At the DFT (r2SCAN) level, Rh2Si on AlN(000-1) shows a γ_int of 2.14 J m-2. At the DFT (r2SCAN) level, a Mo3S4 contact on Si(001) shows a γ_int of 0.87 J m-2. According to DFT (r2SCAN), TiPdGe on InP(110) has a γ_int of 0.75 J m-2. According to DFT (r2SCAN), a Nb3Sn contact on InAs(001) has a γ_int of 0.10 J m-2. At the DFT (r2SCAN) level, a Ca contact on Ga2AsSb(001) shows a γ_int of -3.56 J m-2. According to DFT (r2SCAN), a TaGe2 contact on ZnS(110) has a γ_int of 1.09 J m-2. At the DFT (r2SCAN) level, an ErSi contact on CdTe(001) shows a γ_int of 0.03 J m-2. According to DFT (r2SCAN), AuCu on ZnO(0001) has a γ_int of 0.90 J m-2. According to DFT (r2SCAN), a TaSi2 contact on Ge(110) has a γ_int of 1.34 J m-2. According to DFT (r2SCAN), a LaPd5 contact on O-terminated diamond(110) has a γ_int of 1.22 J m-2. According to DFT (r2SCAN), AuGa on 4H-SiC(0001) has a γ_int of 1.56 J m-2. At the DFT (r2SCAN) level, a TiZn3 contact on 3C-SiC(110) shows a γ_int of 2.06 J m-2.